At the DFT (r2SCAN) level, SrCuPaS$_4$ in No. 11 shows an energy offset between the first and second valence bands of 0.06 eV.
According to r2SCAN+U, K$_2$Ni$_2$TeO$_6$ in No. 12 has a ⟨V$_{Bader}$⟩(K) of 17.9 Å³, a ⟨V$_{Bader}$⟩(Ni) of 9.3 Å³, a ⟨V$_{Bader}$⟩(Te) of 8.7 Å³ and a ⟨V$_{Bader}$⟩(O) of 13.9 Å³.
According to DFT (r2SCAN), Ti$_4$CSb$_2$ in No. 55 has an imaginary part of the interband dielectric function at 3 eV of 13 and an imaginary part of the interband dielectric function at 5 eV of 12.
At the DFT (r2SCAN) level, YIr$_3$Si$_2$ in No. 74 shows a shear elastic modulus of 115 GPa, a modulus of elasticity in tension of 294 GPa, a lateral contraction ratio ν of 0.28, a D$_{calc}$ of 12.5 g cm⁻³, a modulus of hydrostatic compression of 217 GPa and a universal anisotropic index of 0.20.
According to r2SCAN+rVV10, C$_2$H$_{12}$ClNNa$_2$O$_8$P$_2$ in No. 11 has a hole DOS mass m$_{dh}$ of 12 m0, a hole effective density of states (Nv) at room temperature of 1e+21 cm⁻³ and an energy offset between the first and second valence bands of 0.00 eV.
According to DFT (r2SCAN), Pd3CuSb8 in R-3 has a ⟨V$_{Bader}$⟩(Pd) of 19.8 Å³, a ⟨V$_{Bader}$⟩(Cu) of 15.1 Å³ and a ⟨V$_{Bader}$⟩(Sb) of 25.2 Å³.
At the DFT (r2SCAN) level, GaAl3N4 in Pm shows a C46 of -1.4 GPa.
According to r2SCAN+U, Ni$_3$OF$_5$ in No. 1 has a formation energy from the elements of -2.00 eV/atom.
At the r2SCAN+rVV10 level, C$_2$H$_6$N$_2$S in No. 2 shows a formation energy from the elements of -0.21 eV/atom.
According to DFT (r2SCAN), AuSc$_4$Se$_2$S in No. 10 has an imaginary part of the interband dielectric function at 0.5 eV of 42, an imaginary part of the interband dielectric function at 0.75 eV of 32, an imaginary part of the interband dielectric function at 1 eV of 21, an imaginary part of the interband dielectric function at 1.25 eV of 17, an imaginary part of the interband dielectric function at 1.5 eV of 15 and an imaginary part of the interband dielectric function at 2 eV of 11.
At the DFT (r2SCAN) level, NiIr$_2$Pd in No. 166 shows an average interband contribution to Im(ε) in the 800–2500 nm range of 85.
According to DFT (r2SCAN), K$_4$Np$_3$MoO$_{12}$ in No. 229 has a magnetic moment per atom of 0.15 μ_B/atom.
According to r2SCAN+rVV10, Ba$_5$Sb$_2$O$_2$ in No. 12 has an effective mass of electrons of 0.96 m0.
At the DFT (r2SCAN) level, NbNi$_2$Pt$_6$ in No. 12 shows a mean Bader charge on niobium atoms of 1.70 e, a mean Bader charge on nickel atoms of 0.27 e and a mean Bader charge on platinum atoms of -0.37 e.
At the DFT (r2SCAN) level, Na$_2$Li$_2$ZrSe$_4$ in No. 12 shows an energy above the hull (EAH) of 56 meV/atom, a cohesive energy of 3.80 eV/atom and a D$_{calc}$ of 3.86 g cm⁻³.
At the r2SCAN+rVV10 level, BiAlS$_2$ in No. 156 shows a colour parameter L* of 68, a redness (a*) of -9, a CIELAB yellow-blue coordinate b* of -2 and a C*$_{ab}$ of 9.
At the DFT (r2SCAN) level, FePdPt$_6$ in No. 123 shows a cell volume per atom of 14.9 Å³/atom.
At the hybrid DFT (HSE06) level, BaNbF7 in P21/m shows a computed minimum direct band gap of 7.03 eV and a computed SOC-corrected band gap of 6.96 eV.
According to r2SCAN+rVV10, RbAgH2Cl4 in I222 has a number of 4p electrons per rubidium atom in filled states of 6.0, a DOS-weighted average of E − E$_{VBM}$ over occupied Rb 4p states of -9.26 eV, a number of 4d electrons per silver atom in filled states of 9.9, a DOS-weighted average of E − E$_{VBM}$ over occupied Ag 4d states of -1.63 eV, a number of 1s electrons per hydrogen atom in filled states of 0.5 and a DOS-weighted average of E − E$_{VBM}$ over occupied H 1s states of -5.88 eV.
According to r2SCAN+U, PbNi(SeO$_4$)$_2$ in No. 148 has a cell volume per atom of 12.8 Å³/atom.
According to r2SCAN+rVV10, C$_7$H$_5$N$_3$OS in No. 14 has a ⟨V$_{Bader}$⟩(C) of 9.4 Å³, a ⟨V$_{Bader}$⟩(H) of 5.4 Å³, a ⟨V$_{Bader}$⟩(O) of 13.9 Å³, a ⟨V$_{Bader}$⟩(N) of 14.1 Å³ and a ⟨V$_{Bader}$⟩(S) of 31.6 Å³.
According to r2SCAN+rVV10, Ba$_3$SrSb$_2$ in No. 71 has a C44 of 10.0 GPa, a C55 of 11.3 GPa and a C66 of 22.2 GPa.
At the DFT (r2SCAN) level, Ti$_6$Co$_5$Rh in No. 71 shows a bulk modulus of 168 GPa.
At the r2SCAN shifted to the HSE06 gap level, Cs4Mg3F10 in Cmce shows a static index of refraction (electronic only) of 1.48, an ε$_∞$ of 2.19, a real part of the complex refractive index at 589 nm of 1.49, a static electronic birefringence of 0.003, an optical anisotropy Δn (589 nm) of 0.003 and an Abbe coefficient of 93.